First-principles data

At the r2SCAN+rVV10 level, the band of the umbrella of CH3 bonded to Si (the lower in wavenumber of 2 such; one mode per cell) at the reacting site after the step O-H* + HfCl4 → O-HfCl3* + HCl on α-cristobalite SiO2(101) with 2.4 OSiMe3 and 2.4 OH per nm² (1.6 nm² cell) (remark: not checked against measurements; one of several forms of this termination; the product may have lower forms) shows an IIR per cell (E ⊥ surface) of 0.9 km/mol.